Computed values

- phosphorus (P) (No. 64), A17 type, a < c < b, [010] tensile loading with all other stress components relaxed: r2SCAN+rVV10 (remark: past the first instability in r2SCAN+rVV10) length of the most stretched P–P bond at 7.5% tensile strain 2.255 angstrom, length of the most stretched P–P bond at 10% tensile strain 2.256 angstrom, length of the most stretched P–P bond at 12.5% tensile strain 2.256 angstrom, length of the most stretched P–P bond at 15% tensile strain 2.255 angstrom